- trigonal ReMo<sub>3</sub>S<sub>4</sub>Se<sub>2</sub>Te<sub>2</sub> (space group P3m1, #156): DFT (LDA) density of states within about 0.4 eV of the Fermi energy 0.306 states/eV per atom
- tetragonal ordered Sr<sub>0.75</sub>Ca<sub>0.25</sub>RhSn (space group I4mm, #107): HISS density of states within about 0.4 eV of the Fermi energy 0.457 states/eV per atom, ΔE<sub>mix</sub> vs. P4/nmm SrRhSn and P4/nmm CaRhSn 1.587 meV/atom
- orthorhombic LaO (space group Fddd, #70): HSE03 (remark: doubtful: the average over energy may be far from the value at the Fermi level itself, and can even change the other way) density of states within about 0.4 eV of the Fermi energy 0.326 states/eV per atom
- trigonal ordered Hf<sub>0.2</sub>Ti<sub>0.8</sub>S<sub>0.8</sub>Se<sub>1.2</sub> (space group P3m1, #156), -2.4% axial strain in the [1-100] direction: v2-sregTM density of states within about 0.4 eV of the Fermi energy 0.305 states/eV per atom